Calculated properties

r2SCAN meta-GGA predicts that a (100)-oriented tetragonal Y$_{2}$VAsO$_{8}$ surface (No. 119) (d$_{slab}$ = 10.6 Å) has a surface energy γ of 0.67 J/m².

optB88-vdW predicts that Co substituting for Ni (8-fold site) in Hf2IrNi3Si4 (P-4m2) (1 in 12) (remark: doubtful: it includes the strain energy of another functional's geometry) has a ΔE$_{sub}$ of -0.19 eV.

SevenNet-l3i5 (machine-learned potential) predicts that a neutral Mo vacancy in TaNb6MoC4 (P3m1) (48-atom cell, from the pure elements) has a formation energy of 3.08 eV.

DFT (PBEsol) gives the (11-20) surface of Zr4CSb2As (P-3m1) (7.2 Å film) a computed band gap E$_{g}$ of 0.00 eV.

r²SCAN+SOC gives a neutral Al vacancy (next to 4 Al, 4 Pt and 4 Ti) in Ti2PtAl3 (Cmmm) (36-atom cell, from the pure elements) a formation energy of 2.06 eV.

DFT (PBEsol) predicts that a (110)-oriented cubic Mn$_{2}$IrAl surface (No. 216) (d$_{slab}$ = 8.3 Å) (remark: doubtful) has a magnetization M of 0.95 μB per atom.

r²SCAN+SOC predicts that Ba substituting for La in rhombohedral Ca$_{2}$LaAl$_{9}$ (No. 166) (1 of 4 replaced) has a mean density of states in a window of roughly ±0.4 eV centred on E$_{F}$ of 0.418 states/eV per atom.

PET-OMat-S (machine-learned potential) gives a (0001)-oriented rhombohedral TaNi$_{3}$ surface (No. 166) (d$_{slab}$ = 19.2 Å) a surface energy γ of 2.10 J/m².

HISS predicts that orthorhombic W$_{2}$Mo$_{2}$Ru$_{10}$AgIr (No. 44) has a volume of 13.8 Å³ per atom.

r2SCAN meta-GGA gives a neutral Te monovacancy in trigonal Zr$_{2}$N$_{2}$Te (No. 164) (30-atom host supercell) a mean radial shift ⟨Δr⟩ of the defect's first neighbours (negative if inward) of 0.006 angstrom and a largest displacement magnitude among host-lattice atoms of 0.075 angstrom.

DFT (PBEsol) gives a (11$\bar{2}$0)-oriented rhombohedral InAl$_{3}$As$_{2}$Sb$_{2}$ surface (No. 160) (d$_{slab}$ = 6.4 Å) a surface energy γ of 0.65 J/m².

DFT (PBEsol) gives the (001) surface of Ta6W5Ru (Immm) (6.8 Å film) a computed band gap E$_{g}$ of 0.00 eV.